DFT results

According to SevenNet-l3i5+D3(BJ) (machine-learned potential), a neutral O interstitial in Mg4Ta2Se9 (P-3c1) (30-atom cell, from the pure elements) has a defect formation enthalpy ΔHf of -2.01 eV.
According to r²SCAN, the neutral tellurium vacancy (site 2 of 3) in In4Te5S (Cm) (pure-element reservoirs, 30-atom supercell) has a defect formation enthalpy ΔHf of 1.80 eV.
At the GGA-PBEsol level, a neutral platinum antisite on the cobalt site (next to 8 Al, 1 Co and 1 Rh) in RhPtCo3Al10 (Pm) (pure-element reservoirs, 30-atom supercell) shows a defect formation enthalpy ΔHf of -0.60 eV.
According to r²SCAN, a neutral silicon antisite on the gold site in CoAuSi2 (Pmn2_1) (pure-element reservoirs, 32-atom supercell) has a defect formation enthalpy ΔHf of 0.69 eV.
At the PET-OMAD-S (machine-learned potential) level, a neutral Sr vacancy in Sr2TiTaO6 (P4/mmm) (30-atom cell, from the pure elements) shows a defect formation enthalpy ΔHf of 2.68 eV.
At the GGA-PBE level, a neutral hydrogen interstitial in Li2AgAlN2 (Pmn2_1) (pure-element reservoirs, 24-atom supercell) shows a defect formation enthalpy ΔHf of 0.04 eV.
At the GGA-PBE level, a neutral N interstitial in AlB2-type VB2 (P6/mmm) (24-atom cell, B-rich) shows a defect formation enthalpy ΔHf of 4.99 eV.
According to MACE-MPA-0 (machine-learned potential), a neutral Li interstitial in 2H-MoS2 (P63/mmc) (24-atom cell, S-rich) (remark: doubtful: it includes the strain energy of another functional's geometry) has a defect formation enthalpy ΔHf of -1.54 eV.
According to SevenNet-l3i5 (machine-learned potential), the neutral germanium vacancy (site 2 of 5) in Ge7Si (Amm2) (germanium-rich, 32 atoms/cell) has a defect formation enthalpy ΔHf of 1.82 eV.
According to LDA, a neutral N vacancy in Ca4In2N (I41/amd) (28-atom cell, from the pure elements) (remark: doubtful: it includes the strain energy of another functional's geometry) has a defect formation enthalpy ΔHf of 3.99 eV.
According to LDA, the neutral antimony vacancy in B2AsSb (R3m) (pure-element reservoirs, 28-atom supercell) (remark: doubtful: it includes the strain energy of another functional's geometry) has a defect formation enthalpy ΔHf of 5.27 eV.
At the LDA level, the neutral aluminum vacancy (site 2 of 2) in In3Al2P2As3 (Cm) (pure-element reservoirs, 30-atom supercell) (remark: doubtful: it includes the strain energy of another functional's geometry) shows a defect formation enthalpy ΔHf of 4.38 eV.
At the r²SCAN level, the neutral boron vacancy in WB (C2/c) (tungsten-rich, 32 atoms/cell) shows a defect formation enthalpy ΔHf of -0.32 eV.
According to GGA-PBEsol, a neutral native gallium interstitial in NiGa2S4 (C2/m) (pure-element reservoirs, 28-atom supercell) (remark: doubtful: it includes the strain energy of another functional's geometry) has a defect formation enthalpy ΔHf of 0.36 eV.
At the GGA-PBEsol level, the neutral silicon vacancy in Sn2Ge5Si (R3m) (pure-element reservoirs, 32-atom supercell) shows a defect formation enthalpy ΔHf of 1.28 eV.
At the LDA level, a neutral germanium antisite on the silicon site in SiGe (P6_3/mmc) (germanium-rich, 32 atoms/cell) (remark: doubtful: it includes the strain energy of another functional's geometry) shows a defect formation enthalpy ΔHf of 0.03 eV.
At the GGA-PBE level, a neutral tantalum antisite on the niobium site in TaNbP2 (Pc) (pure-element reservoirs, 32-atom supercell) (remark: doubtful: it includes the strain energy of another functional's geometry) shows a defect formation enthalpy ΔHf of 0.11 eV.
According to MACE-MPA-0 (machine-learned potential), a neutral hydrogen interstitial in ScAl (R-3m) (+4.5% biaxial (111) strain, 32-atom supercell, Sc-rich conditions) has a defect formation enthalpy ΔHf of 0.06 eV.
According to MACE-MPA-0+D3(BJ) (machine-learned potential), the neutral oxygen vacancy in 2H-CuScO2 (P6_3/mmc) (pure-element reservoirs, 32-atom supercell) has a defect formation enthalpy ΔHf of 5.55 eV.
According to MACE-MPA-0 (machine-learned potential), a neutral O vacancy (site 2 of 4) in BaSr2Ti3O9 (Cmmm) (30-atom cell, from the pure elements) has a defect formation enthalpy ΔHf of 5.06 eV.
According to r²SCAN, the neutral phosphorus vacancy (next to 1 Al, 2 Ga and 1 In) in InGaAlP3 (Cm) (biaxial ε∥ = +1.6%, (100) plane in the ordered lattice's basis, cell size 36 atoms, μi at pure-element values) (remark: doubtful: it includes the strain energy of another functional's geometry) has a defect formation enthalpy ΔHf of 3.68 eV.
According to r²SCAN, a neutral aluminum antisite on the yttrium site (site 2 of 2) in YSc2AlN4 (P2) (pure-element reservoirs, 32-atom supercell) (remark: doubtful: it includes the strain energy of another functional's geometry) has a defect formation enthalpy ΔHf of 1.95 eV.
According to GGA-PBE, the neutral sulfur vacancy (site 1 of 7) in HfSn3S7Se (P3m1) (pure-element reservoirs, 36-atom supercell) (remark: doubtful: it includes the strain energy of another functional's geometry) has a defect formation enthalpy ΔHf of 3.81 eV.
At the GGA-PBE level, a neutral hydrogen interstitial in Fe2O3 (R-3c) (iron-rich, 40 atoms/cell) shows a defect formation enthalpy ΔHf of 0.86 eV.
According to LDA, a neutral native cadmium interstitial in Cd2SSe (R-3m) (pure-element reservoirs, 28-atom supercell) (remark: doubtful: it includes the strain energy of another functional's geometry) has a defect formation enthalpy ΔHf of 0.29 eV.
At the r²SCAN+D4 level, a neutral Sb vacancy (next to 1 Se and 5 Te) in a sheet of Sb4SeTe5 (20-atom cell, from the pure elements) (remark: doubtful: it includes the strain energy of another functional's geometry) shows a defect formation enthalpy ΔHf of 1.53 eV.
At the MACE-MPA-0+D3(BJ) (machine-learned potential) level, a neutral gallium antisite on the aluminum site (site 2 of 2) in InGaAl2O6 (R3) (pure-element reservoirs, 40-atom supercell) shows a defect formation enthalpy ΔHf of 2.96 eV.
At the GGA-PBEsol level, a neutral Si-on-Ge antisite in Si3CGe2 (I-4m2) (30-atom cell, from the pure elements) shows a defect formation enthalpy ΔHf of -0.42 eV.
According to GGA-PBE, a neutral Be-on-Zn antisite in BeZnSe2 (P3m1) (36-atom cell, from the pure elements) has a defect formation enthalpy ΔHf of -0.28 eV.
At the SCAN level, the neutral carbon vacancy (site 4 of 6) in PbSi5C6 (P3m1) (pure-element reservoirs, 36-atom supercell) (remark: doubtful: it includes the strain energy of another functional's geometry) shows a defect formation enthalpy ΔHf of 4.29 eV.
At the MACE-MPA-0 (machine-learned potential) level, a neutral nickel antisite on the copper site in NiCuAl5 (R3m) (pure-element reservoirs, 28-atom supercell) shows a defect formation enthalpy ΔHf of -0.57 eV.
At the GGA-PBEsol level, a neutral nitrogen interstitial in MnTe (Cmc2_1) (manganese-rich, 32 atoms/cell) shows a defect formation enthalpy ΔHf of 0.01 eV.